## orthorhombic V2Ni3 (Cmcm)
MACE-MPA-0 (machine-learned potential) results
enthalpy of formation: -0.17 eV/atom